| compound | case | functional | remark | height of the Fermi level above the conduction band bottom for rigid-band doping of the pure crystal to the same free-electron density [eV] | DOS(EF) of the pristine host under equivalent rigid-band electron doping [per eV per cm³] |
|---|---|---|---|---|---|
| Sb-doped SnO2 (P42/mnm, 6.25% of Sn sites substituted, 1.7×10²¹ cm⁻³) | periodic array of neutral dopants, at the undoped r2SCAN lattice, no spin-orbit coupling | LAK on r2SCAN geometries | not checked against measurements | 1.537 | 2.3e+21 |
| SiC (polytype 3C, space group F-43m, dopant Bi, C-site dopant occupancy 3.7%, concentration 1.8×10²¹ cm⁻³) | periodic array of neutral dopants, at the undoped r2SCAN lattice, no spin-orbit coupling | TASK on r2SCAN geometries | not checked against measurements | 0.761 | 4e+21 |